Simulation summary

Compound	Symmetry	System	Functional	Remark	Result
molybdenum telluride MoTe2	-	neutral vacant Mo site in a sheet, 36-atom cell	GGA-PBEsol	-	work function Φ 4.58 eV
aluminum gallium phosphide Al3GaP4	Cm, no. 8	neutral vacant Al site (site 1 of 3), 32-atom cell	rSCAN	doubtful: the moment doesn't fit the electron count, so bands are partly filled on this k-mesh	M_tot per cell 1.221 μB; largest on-site spin moment 0.220 μB
indium gallium sulfide InGaS2	P-3m1, no. 164	freestanding sheet, 3 layers	HSE06@PBE	doubtful	ionization potential 6.23 eV
BGaAlP3	Imm2, no. 44	(010) face, 7.2 Å film	GGA-PBEsol	-	electron affinity (EA) 4.89 eV
strontium hafnium oxide Sr2HfO4	Pbam, no. 55	(010) face, 15.5 Å film	PBE0@PBE	-	calculated band gap 5.02 eV
Zr-Ti-Cu compound ZrTiCu2	P4/mmm, no. 123	-	GGA-PBE	-	lattice parameter a 3.132 Å; lattice parameter c 6.506 Å; density ρ 6.925 g/cm^3; average nearest-neighbor distance ⟨dNN⟩ 2.688 Å; smallest interatomic separation 2.622 Å
hafnium titanium hydride HfTiH2	Pm, no. 6	-	GGA-PBE	-	density ρ 8.389 g/cm^3; average nearest-neighbor distance ⟨dNN⟩ 1.913 Å; lattice parameter a 5.646 Å; b-axis length 3.115 Å; lattice parameter c 7.733 Å; lattice parameter β (conventional cell) 94.41 deg
Zn2SeTe	P3m1, no. 156	(11-20) face, 6.3 Å film	GGA-PBE	-	ionization potential 5.65 eV
Ga3AlN4	Pm	-	GFN1-xTB (tight binding)	-	Debye temperature (elastic) 468.0 K
α-CdSO4	-	(100) face, 6.5 Å film	GGA-PBE	doubtful: it includes the strain energy of another functional's geometry	surface energy σ 0.44 J/m^2
rutile GeO2	-	(001) face, 4.3 Å film	PBEsol+D3(BJ)	doubtful: it includes the strain energy of another functional's geometry	surface energy σ 2.71 J/m^2
vanadium tantalum niobium carbide V3Ta2NbC6	P-6, no. 174	-	WC	-	electronic DOS in a window of about ±0.4 eV centered on the Fermi energy 0.517 states/eV per atom
Al	R-3m	(10-11) surface, 17.5 Å film	GGA-PBEsol	-	electronic DOS in a window of about ±0.2 eV centered on the Fermi energy 0.277 states/eV per atom
CdScInO4	R3m	(11-20) surface, 5.2 Å film	r²SCAN	-	electron affinity (EA) 3.73 eV
WAlAs	I4mm	(110) surface, 7.0 Å film	GGA-PBEsol	-	average nearest-neighbor distance ⟨dNN⟩ 2.590 Å; slab thickness between the outermost nuclei 4.957 Å; smallest interatomic separation 2.513 Å
CuGaPCl	I212121, no. 24	-	SevenNet-l3i5+D3(BJ) (machine-learned potential)	-	K0 41 GPa